Relaxed structures from a DFT study of the aqueous cleavage of the Ge-N bond of GeF3-NHGe(OH)3 (a cluster model of the oxidised surface of a nitride of Ge) by water; 3 further explicit waters

They can include metastable forms and fragments. Learned potentials proposed many of the starting structures.

The reactants' complex (3 F, 2 Ge, 12 H, 1 N and 7 O atoms, singlet), relaxed in B3LYP-D4 in a continuum of water:
25
pbc="F F F"
O -0.107 0.336 -1.434
Ge 0.196 -1.258 -0.697
O 1.701 -2.017 -1.222
O -1.073 -2.365 -1.212
N 0.267 -0.999 1.133
Ge -0.397 0.282 2.159
F -2.117 0.312 2.448
F -0.095 1.904 1.593
F 0.267 0.239 3.769
O 3.625 -0.256 -0.444
O -3.427 -1.359 -0.334
O -2.625 1.229 -0.759
O 1.909 1.951 -0.557
H 0.608 0.982 -1.199
H 2.475 -1.444 -0.973
H -1.965 -2.057 -0.889
H 0.59 -1.807 1.673
H 4.35 -0.127 -1.074
H 3.103 0.578 -0.479
H -3.521 -1.513 0.619
H -3.214 -0.395 -0.418
H -1.693 1.005 -0.992
H -2.561 1.764 0.045
H 1.532 2.264 0.283
H 2.172 2.751 -1.039

The products' complex (3 F, 2 Ge, 12 H, 1 N and 7 O atoms, singlet), relaxed in B3LYP-D4 in a continuum of water:
25
pbc="F F F"
O 3.346 1.392 -0.844
Ge 1.903 0.425 -0.537
O 0.671 0.744 -1.749
O 2.458 -1.229 -0.392
N 1.195 0.936 1.181
Ge -2.109 -0.805 0.488
F -3.719 -1.428 0.893
F -1.748 -2.392 -0.385
F -2.527 0.764 1.368
O -0.813 2.899 1.023
O 0.72 -3.011 -1.338
O -1.893 0.073 -1.064
O -0.771 -1.077 1.647
H 3.155 2.337 -0.966
H 1.94 1.101 1.868
H 1.795 -1.892 -0.747
H -0.187 -2.792 -1.033
H -0.239 0.44 -1.497
H -0.938 3.245 0.126
H 0.678 -2.959 -2.305
H 0.59 1.791 1.11
H -2.23 0.981 -0.982
H -1.508 2.216 1.129
H -0.343 -1.933 1.48
H 0.573 0.174 1.527

An intermediate (3 F, 2 Ge, 12 H, 1 N and 7 O atoms, singlet), relaxed in B3LYP-D4 in a continuum of water:
25
pbc="F F F"
O -2.716 -0.102 -2.322
Ge -1.176 -0.091 -1.449
O 0.008 0.821 -2.381
O -0.75 -1.791 -1.225
N -1.357 0.675 0.285
Ge -0.3 -0.028 1.935
F -1.875 0.023 2.856
F 0.025 1.734 2.277
F 0.634 -0.492 3.422
O 2.022 -1.864 -0.793
O 1.748 2.11 -0.672
O 1.372 0.009 0.903
O -0.526 -1.78 1.392
H -2.964 0.772 -2.667
H 0.668 1.291 -1.814
H -0.721 -1.962 -0.235
H 2.659 2.277 -0.964
H 2.283 -2.709 -0.397
H 1.126 -2.018 -1.165
H 1.417 2.964 -0.348
H -2.345 0.605 0.56
H 1.553 0.841 0.379
H 1.618 -0.773 0.306
H -1.241 -2.195 1.899
H -1.164 1.682 0.218

An intermediate (3 F, 2 Ge, 12 H, 1 N and 7 O atoms, singlet), relaxed in B3LYP-D4 in a continuum of water:
25
pbc="F F F"
O -0.283 -1.74 -0.417
Ge -1.196 -0.908 0.874
O -0.154 -0.676 2.294
O -2.465 -1.973 1.522
N -1.99 0.6 0.219
Ge -1.333 2.221 -0.259
F -0.44 3.28 0.857
F -2.868 3.114 0.133
F -1.472 2.769 -1.944
O 0.445 1.593 -0.807
O 1.999 0.567 1.04
O 2.392 -2.004 0.187
O 0.346 -0.272 -2.597
H 0.65 -1.935 -0.152
H 0.646 -0.157 2.05
H 2.33 -0.307 0.72
H -2.949 0.692 0.563
H 0.43 0.914 -1.565
H -3.162 -2.163 0.874
H -0.382 -0.156 -3.227
H 2.77 1.062 1.358
H 2.661 -2.635 0.874
H 2.943 -2.215 -0.584
H 0.016 -0.917 -1.922
H 1.067 1.247 -0.092

An intermediate (3 F, 2 Ge, 12 H, 1 N and 7 O atoms, singlet), relaxed in B3LYP-D4 in a continuum of water:
25
pbc="F F F"
O 0.396 -2.29 0.819
Ge -1.273 -1.618 0.804
O -2.008 -2.462 2.19
O -2.124 -2.06 -0.688
N -1.11 0.173 1.001
Ge -1.273 1.536 -0.2
F -2.619 2.674 0.036
F -2.33 0.54 -1.35
F -0.203 2.634 0.886
O 1.235 -0.192 -2.461
O 2.217 -0.741 -0.184
O -0.223 1.931 -1.612
O 2.247 1.456 1.154
H 0.458 -3.255 0.734
H -2.954 -2.263 2.287
H -2.319 -1.235 -1.183
H -0.566 0.436 1.823
H 1.886 0.091 -3.122
H 1.863 -0.516 -1.132
H 2.207 0.124 0.37
H 1.547 -1.384 0.225
H 0.452 2.578 -1.35
H 0.685 0.609 -2.261
H 1.381 1.923 1.121
H 2.427 1.311 2.096

An intermediate (3 F, 2 Ge, 12 H, 1 N and 7 O atoms, singlet), relaxed in B3LYP-D4 in a continuum of water:
25
pbc="F F F"
O 2.086 2.574 0.516
Ge 0.79 1.633 -0.223
O -0.348 2.842 -0.789
O 1.391 0.535 -1.46
N -0.088 0.561 1.129
Ge 0.894 -0.863 2.018
F 2.463 0.037 1.669
F 1.208 -0.654 3.746
F -0.682 -1.671 2.404
O -2.481 1.657 -1.887
O -2.093 -0.652 -0.489
O 1.423 -2.289 1.084
O 0.156 -1.893 -1.374
H 2.666 1.984 1.031
H -1.14 2.432 -1.244
H 0.932 -0.345 -1.49
H -0.441 1.199 1.859
H -2.418 0.771 -1.454
H -2.383 1.486 -2.836
H -1.404 -1.24 -0.883
H -0.937 0.132 0.688
H -2.801 -1.232 -0.173
H 2.351 -2.191 0.809
H 0.593 -2.262 -0.574
H 0.264 -2.551 -2.077

An intermediate (3 F, 2 Ge, 12 H, 1 N and 7 O atoms, singlet), relaxed in B3LYP-D4 in a continuum of water:
25
pbc="F F F"
O 1.305 -0.22 -2.475
Ge 0.812 -1.338 -1.211
O 1.981 -1.504 0.125
O 0.592 -2.981 -1.836
N -0.737 -0.683 -0.35
Ge -1.256 1.362 -0.38
F -1.893 3.068 -0.274
F -1.861 1.055 1.349
F -2.878 0.776 -1.015
O -0.529 -0.257 3.286
O 1.587 0.361 1.953
O 0.409 1.828 0.35
O -0.58 1.577 -2.099
H 0.658 0.549 -2.461
H 2.874 -1.766 -0.157
H 0.182 -2.995 -2.717
H -0.699 -0.974 0.635
H -1.141 0.178 2.649
H -0.773 -1.196 3.279
H 1.107 1.034 1.266
H -1.555 -1.162 -0.746
H 1.006 2.174 -0.333
H 1.856 -0.407 1.371
H -1.288 1.489 -2.756
H 0.822 0.03 2.545
